Calculated properties

Formula  Space group  System  Theory  Remark  Transverse orbital magnetoresistance Δρ/ρ (averaged over three axes, with field times mean free path at 100 T nm) [%]  Transverse orbital magnetoresistance Δρ/ρ (averaged over three axes, with field times mean free path at 1000 T nm) [%]  Longitudinal orbital magnetoresistance Δρ/ρ (averaged over three axes, with field times mean free path at 100 T nm) [%]  Longitudinal orbital magnetoresistance Δρ/ρ (averaged over three axes, with field times mean free path at 1000 T nm) [%]
Y3Cu4Sn4  Immm  r2SCAN structure, axes a < b < c  HSE06 + Boltzmann transport with a constant mean free path  not checked against measurements  1.6  40  0.48  9.4